Calculated properties

C7H8N2O4 (space group P-1) / r2SCAN+rVV10 / number of electrons in occupied 2p states per N atom: 3.6 / occupied N 2p band center relative to the valence band maximum: -6.06 eV
SrLa4Te5 (space group C2/m) / r2SCAN+rVV10 / number of electrons in occupied 5d states per La atom: 2.2 / number of electrons in occupied 4f states per La atom: 0.2 / E_F-referenced center of mass of the occupied La 4f partial DOS: -2.08 eV / number of electrons in occupied 5s states per Te atom: 1.6 / E_F-referenced center of mass of the occupied Te 5s partial DOS: -12.21 eV / number of electrons in occupied 5p states per Te atom: 4.6